First-principles data

r²SCAN predicts that rhombohedral CoPt4 in R-3m has a density of states within about 0.2 eV of the Fermi level of 1.081 states/eV per atom, a spin polarisation near the Fermi level of -19.53 %, a shear modulus (Hill average) of 76.23 GPa, a Young's modulus (Hill average) of 207.8 GPa, an elastic constant C11 of 431.1 GPa and an elastic constant C12 of 186.6 GPa.
HISS gives rhombohedral Ca4Zn3Sn in R-3m a density of states within about 0.2 eV of the Fermi level of 0.531 states/eV per atom.
HISS gives the (10-10) surface of Mn2Ge in P63/mmc (14.2 Å film) a density of states within about 0.2 eV of the Fermi level of 0.263 states/eV per atom, a spin polarisation near the Fermi level of -26.91 % and a largest spin moment on one atom of 4.241 μB.
r²SCAN gives a (001) slab of AuSn4 (thickness ≈ 10 Å, Ag substituted for the outermost Sn) a density of states within about 0.2 eV of the Fermi level of 0.434 states/eV per atom.
r²SCAN gives a (11-20)-oriented hexagonal MgZnIn surface in P-6m2 (slab thickness = 6.9 Å) (remark: doubtful) a density of states within about 0.2 eV of the Fermi level of 0.427 states/eV per atom.
LDA gives a (101) slab of tantalum diarsenide (thickness ≈ 10 Å, P substituted for the outermost As) a density of states within about 0.2 eV of the Fermi level of 0.459 states/eV per atom.
r²SCAN gives a (110)-oriented CsCl-type CaHg surface (slab thickness = 15.8 Å) a density of states within about 0.2 eV of the Fermi level of 0.612 states/eV per atom.
r²SCAN gives a 2D sheet of rhombohedral Ag2TcBr6 in R-3 (1L nanosheet) a density of states within about 0.2 eV of the Fermi level of 1.256 states/eV per atom.
r²SCAN predicts that the (10-10) surface of Mg4Rh2Ag3 in P-3m1 (11.5 Å film) has a density of states within about 0.2 eV of the Fermi level of 0.370 states/eV per atom.
LDA gives a (110)-oriented tetragonal Ca5ZnIn4 surface in P4/mmm (slab thickness = 5.3 Å) (remark: doubtful: the cells may differ in a second way, such as a distortion that only some of them made, so their differences needn't come from the stated change) a density of states within about 0.2 eV of the Fermi level of 0.653 states/eV per atom.
HSE06 predicts that a (010)-oriented orthorhombic MnAl2 surface in Fddd (slab thickness = 9.8 Å) has a density of states within about 0.2 eV of the Fermi level of 0.343 states/eV per atom, a spin polarisation near the Fermi level of -36.12 % and a largest spin moment on one atom of 3.708 μB.
SOGGA gives Zr2Co2Al in P4/mbm a density of states within about 0.2 eV of the Fermi level of 0.989 states/eV per atom.
vdW-DF2 gives a (110)-oriented tetragonal TiTaNbRu3 surface in P4mm (slab thickness = 4.3 Å) a density of states within about 0.2 eV of the Fermi level of 0.812 states/eV per atom.
HISS predicts that a (110)-oriented half-Heusler MgPdSb surface in F-43m (slab thickness = 19.9 Å) has a density of states within about 0.2 eV of the Fermi level of 0.330 states/eV per atom.
LDA gives a (100)-oriented tetragonal CuGaAl surface in P4/nmm (slab thickness = 10.2 Å) (remark: doubtful) a density of states within about 0.2 eV of the Fermi level of 0.286 states/eV per atom.
GGA-PBEsol gives a (11-20) slab of TiAuAl (thickness ≈ 11 Å, In substituted for the outermost Al) a density of states within about 0.2 eV of the Fermi level of 1.038 states/eV per atom.